First-principles data

With DFT-r2SCAN, we obtain for Mn3TiS6 (#146) a mean on site force constant (Mn) of 107 N/m, a mean on site force constant (Ti) of 107 N/m and a mean on site force constant (S) of 101 N/m.